DFT results

[mBEEF] Y2Ga6As7N in Amm2 (remark: doubtful: it includes the strain energy of another functional's geometry): ΔH_mix relative to YGa3N4 (Pmm2) and YGa3As4 (Pmm2) = 130.7 meV per atom